Crystal, Space group, Theory, Result, experimental value
NbO2F, "Cc, monoclinic", r2SCAN, ρ_calc 4.03 g/cm³; signed distance to the hull of all other phases (positive above) 37 meV atom⁻¹; atomisation energy per atom 6.29 eV atom⁻¹, NbO2F (Pm-3m): density 4 g/cm³
Sc2Si2O7, "P21/c, monoclinic", r2SCAN+rVV10, ρ_calc 3.38 g/cm³; signed distance to the hull of all other phases (positive above) 65 meV atom⁻¹; atomisation energy per atom 6.88 eV atom⁻¹, "Sc2Si2O7 (thortveitite, C2/m): density 3.3 g/cm³"
CeTiGe, "I4/mmm, tetragonal", r2SCAN, ρ_calc 6.30 g/cm³; signed distance to the hull of all other phases (positive above) -29 meV atom⁻¹; atomisation energy per atom 4.90 eV atom⁻¹; electronic DOS g(E_F) 0.45 per eV per atom, -
CrNi15Si24, "P3m1, trigonal", r2SCAN, ρ_calc 5.14 g/cm³; signed distance to the hull of all other phases (positive above) 53 meV atom⁻¹; atomisation energy per atom 4.97 eV atom⁻¹; electronic DOS g(E_F) 0.30 per eV per atom, -
MgV2O6, "Pnma, orthorhombic", r2SCAN, ρ_calc 3.82 g/cm³; signed distance to the hull of all other phases (positive above) 117 meV atom⁻¹; atomisation energy per atom 5.68 eV atom⁻¹, -
Ce3AlC, "Pm-3m, cubic", r2SCAN, ρ_calc 6.15 g/cm³; signed distance to the hull of all other phases (positive above) -17 meV atom⁻¹; atomisation energy per atom 4.96 eV atom⁻¹; electronic DOS g(E_F) 0.82 per eV per atom, -
Pt2AuIn4, "R-3m, rhombohedral", r2SCAN, ρ_calc 11.42 g/cm³; signed distance to the hull of all other phases (positive above) 31 meV atom⁻¹; atomisation energy per atom 3.97 eV atom⁻¹; electronic DOS g(E_F) 0.39 per eV per atom, -
Li4SrCu2, "Cmmm, orthorhombic", r2SCAN, ρ_calc 2.79 g/cm³; signed distance to the hull of all other phases (positive above) 47 meV atom⁻¹; atomisation energy per atom 2.25 eV atom⁻¹; electronic DOS g(E_F) 0.38 per eV per atom, -
LiAlSe2, "Pna21, orthorhombic", r2SCAN, ρ_calc 3.42 g/cm³; signed distance to the hull of all other phases (positive above) -101 meV atom⁻¹; atomisation energy per atom 3.82 eV atom⁻¹, -
Th5Ge3, P63/mcm, r2SCAN+rVV10, ρ_calc 10.42 g/cm³; signed distance to the hull of all other phases (positive above) 64 meV atom⁻¹; atomisation energy per atom 6.15 eV atom⁻¹; electronic DOS g(E_F) 0.55 per eV per atom, -
Ti6Ni7Al16, Fm-3m, r2SCAN, ρ_calc 4.65 g/cm³; signed distance to the hull of all other phases (positive above) -29 meV atom⁻¹; atomisation energy per atom 4.68 eV atom⁻¹; electronic DOS g(E_F) 0.35 per eV per atom, -
kesterite Cu2BeSnSe4, -, r2SCAN, ρ_calc 5.50 g/cm³; signed distance to the hull of all other phases (positive above) 18 meV atom⁻¹; atomisation energy per atom 3.60 eV atom⁻¹, -